First-principles data

1. [Co(NH<sub>3</sub>)<sub>4</sub>(H<sub>2</sub>O)<sub>2</sub>]2+ cation in aqueous media, spin-3/2 octahedral complex: B3LYP-D4/C-PCM with no outer waters shortest bond length from Co to ammonia 2.159 Å, longest bond length from Co to ammonia 2.166 Å, d<sub>min</sub>(Co–OH2) 2.212 Å, max. cobalt–water bond length r(Co–O<sub>w</sub>) 2.223 Å